transition-state theory with Eckart tunneling on ωB97M-V//ωB97X-D3(BJ) predicts that the protonolysis reaction Ni(CH$_2$CHCH$_2$)$_2$(g) + PH$_3$(g) → Ni(CH$_2$CHCH$_2$)(PH$_2$)(g) + CH$_3$CHCH$_2$(g) (remark: this method missed its lab check on rates) has a log10(k$_∞$/cm³ molecule⁻¹ s⁻¹) at 100 °C of -27.2, a log10(k$_∞$/cm³ molecule⁻¹ s⁻¹) at 200 °C of -24.2, a log10(k$_∞$/cm³ molecule⁻¹ s⁻¹) at 300 °C of -22.3 and a log10(k$_∞$/cm³ molecule⁻¹ s⁻¹) at 400 °C of -20.9.

r2SCAN+rVV10//rev-vdW-DF2 gives SiHCl$_2$ on Si-terminated TaSi$_2$(10$\bar{1}$2) with a preadsorbed N(CH$_3$)$_2$ density of 3.9 × 10¹⁴ cm⁻² (1.53 nm² cell) (remark: the same calculation in rev-vdW-DF2 missed its lab check on clean surfaces; the layer rearranges into a higher form than its reference, and a lower one may exist) a ΔE$_f$ (vs. HCl(g), SiH$_4$(g), H$_2$(g)) of -1.79 eV.

r2SCAN predicts that interstitial F in Ta4N5 [I4/m] (most stable site, F next to 6 N and 3 Ta, F taken from HF with release of H2) (remark: not checked against measurements) has a solution energy without ZPE correction of 2.81 eV and an E$_{sol}$ (with ZPE) of 2.77 eV.

r2SCAN predicts that a free-standing (100) nanofilm (thickness 1.14 nm) of Rh (metallic rhodium) [#225] (6 atomic layers, with 6.9 Cl atoms/nm² adsorbed in an ordered layer on the top face) (remark: magnetic here, unlike the bulk, perhaps spuriously; functionals differ widely on its moments) has a Fermi-level DOS normalized per conductor atom of 1.33 states/(eV atom).

PBEsol on HSE06 geometries gives substitutional Sr on the Hf site in ferroelectric orthorhombic hafnium dioxide (charge -1, spin 1/2, about C1 symmetry, nucleus: Hf with 7 O at 2.04 to 2.25 Å, 3.11 Å from the atom with the most spin) (remark: this charge is never the stable one; the electron may be partly the host's own) a site spin magnetisation (Voronoi-cell integration) of -0.004 electrons.

G0W0@ωB97X-D3(BJ)//ωB97X-D3(BJ) predicts that gaseous TeCl(NiPr2) (name: chloro(diisopropylamido)tellurium) has a binding energy of occupied level 1 counted down from the HOMO, degenerate levels counted once of 8.0 eV.

PBEsol on r2SCAN geometries gives substitutional K on the Ni site in Ni$_3$Si (trinickel silicide) [#221] (rich limits set by the pure elements or spontaneous vacancies, ignoring other compounds) (remark: not checked against measurements) a solution energy of K under Ni-rich conditions, relative to bulk K of 6.81 eV and a solution energy of K under Si-rich conditions, relative to bulk K of 6.11 eV.

rev-vdW-DF2 predicts that CH$_2$CHCH* on Al/Rh-terminated RhAl(110) precovered with 3.0 I*/nm² (1.01 nm² cell) (remark: this method missed its lab check on clean surfaces) has a formation energy relative to CH$_4$(g) and H$_2$(g) of 3.08 eV and a ΔE$_{ads}$ relative to the clean surface (positive = weaker adsorption) of -0.13 eV.

optB86b-vdW on r2SCAN geometries gives vacancy-mediated Zn diffusion in VN (vanadium mononitride) [#187] (on V's site, paired with a vacancy of V) (remark: not checked against measurements; a structure wasn't relaxed in its final electronic state; activation energies built on it missed their lab check) an in-plane migration barrier, (001) plane of 2.68 eV, an upper bound on the barrier to 3D long-range migration, E$_m$ of 3.09 eV and a maximum saddle-point energy of the dopant-moving jumps, with the lowest dopant–vacancy pair as zero of 1.07 eV.

r2SCAN ΔSCF on r2SCAN+rVV10 geometries predicts that a C atom (in C5H7O2, which has no bond to the surface; bonded to 3 H and C; one of 2 alike) of reacted acetylacetone (enol) (split into C5H7O2 (with no bond to the surface) and H (on N)) on β-Si$_3$N$_4$(0001) surface with 6.0 NH$_2$ and 6.0 NH groups per nm² (coverage 0.67 per nm²) (remark: not checked against measurements; other products may be lower) has a ΔBE(C 1s) relative to the C bonded to 3 H and C in gaseous acacH, average of 2 such atoms of -2.12 eV, an initial-state part of the C 1s shift (relative to C bonded to 3 H and C in gaseous Hacac, a mean over 2 such atoms) of -1.21 eV and a final-state (screening) part of the C 1s shift (relative to C bonded to 3 H and C in gaseous Hacac, a mean over 2 such atoms) of -0.91 eV.

B3LYP-D4/C-PCM predicts that OH⁻-mediated Ge–O bond scission in the GeO$_2$ model cluster Ge(OGeH$_3$)(OH)$_2$-OGeH$_3$ in water (3 further explicit waters, etchant at 1 mol/L, associative path) (remark: this method missed its lab check) has a Gibbs free energy at 25 °C of the upper point relative to the lower point (points taken from the ωB97M-V barrier) of 30.2 kJ mol⁻¹.

ωB97M-V//r2SCAN+rVV10 gives the reaction Hf(C2H5)3* + F* + C2H6(g) → Hf(C2H5)4* + HF(g) at a top Hf atom (originally bonded to 6 F) on amorphous-phase HfF$_4$ (1.39 nm² cell) (remark: not checked against measurements; one site of one small amorphous model) a reaction energy of the ligand's uptake of 4.02 eV.

LAK on r2SCAN geometries gives a Ga atom (with a share of the trapped electrons; neighbours O at 1.83, 1.90 and 1.91 Å; nearest metal In at 2.64 Å; 1.48 Å from the defect) at an O vacancy (charge 0; the missing O was bonded to 1 In, 1 Ga and 1 Zn; nearest metals Ga at 1.5 Å, In at 1.8 Å, Zn at 2.5 Å, Ga at 3.3 Å and Ga at 3.5 Å) in a-InGaZnO (In:Ga:Zn = 1:4:1) (remark: such values missed their lab check; a learned potential made the glass) a ⁷¹Ga quadrupole coupling C_Q (eQV_zz/h) of -17.1 MHz and an asymmetry η$_Q$ of the quadrupole coupling tensor of 0.56.

PBEsol ΔSCF on r2SCAN+rVV10 geometries gives a surface Ru atom (bonded to H, 6 Al and 4 Ru, and to C and Ru of the adsorbate; 0.2 Å above the adsorbate-free surface's top heavy atom) beside intact adsorbed (2,4-dimethylpentadienyl)(ethylcyclopentadienyl)ruthenium on bare RuAl(110) (coverage 1.00 per nm²) (remark: its lab check passed, but had no case like this; partly dissociated, with a bond stretched by over 18%) a Ru 3d5/2 binding energy shift relative to the substrate peak of 0.45 eV.

RPBE//rev-vdW-DF2 predicts that the reaction Mo((CH3)3CN)2(N(CH3)2)2* → Mo(CH3C(CH2)(CH3)N)((CH3)3CN)(N(CH3)2)2* + H* on Si-terminated tetragonal MoSi2(112) precovered with 19.4 Mo per nm² (1.65 nm² cell) (remark: an adsorbed state may be short-lived) has an activation barrier relative to the adsorbed reactant of 0.65 eV.

HSE06 gives B on C's site next to Ge on Si's site in 4H-SiC [P63mc] (in its lowest form at each charge) (remark: the spin is unsure; a charge isn't stable at this strain; not checked against measurements) a Fermi level above E$_V$ at which the stable charge state changes between +1 and 0, with +2% biaxial strain in the (001) plane of -0.022 eV.